Calculations on the carbon–vacancy complex (C_As–V_B) in cubic boron arsenide [No. 216] (trigonal C_3v center, charge q = 0) with RPBE at r2SCAN's lattice (remark: another spin is lower in r2SCAN) yield a C–B separation averaged over 3 neighbours of the defect's carbon atom (64-site supercell, single-k-point sampling) of 1.620 angstrom.